Computed values

* MgO(100) (clean surface), surface Mg atom (bonded to 5 O, and to O of the adsorbate; 0.2 Å above the adsorbate-free surface's top heavy atom; one of 2 alike) beside intact adsorbed HCOOH, coverage 0.71 per nm²: PBEsol ΔSCF on r2SCAN+rVV10 geometries (remark: its calibration, in a metal, may not carry over; at best metastable, as a reacted form is lower) core-level Mg 2p3/2 binding energy (from the vacuum level of the adsorbate-free surface, calibrated to one measured line) 53.50 eV
* anatase TiO2 with 3 Sc for Ti and 1 interstitial Sc in 12 formula units, lowest arrangement found, stress-free, space group P1, the ideal anatase cell's axes a ≤ b: LDA (remark: the same calculation in r2SCAN+rVV10 missed its lab check; the cell is polar, so this may be a frozen ferroelectric's response) soft-mode frequency along a 106 cm-1, soft-mode frequency along b 32 cm-1, soft-mode frequency along c 331 cm-1, soft-mode share of the ionic permittivity along a 0.12, soft-mode share of the ionic permittivity along b 0.88, soft-mode share of the ionic permittivity along c 0.11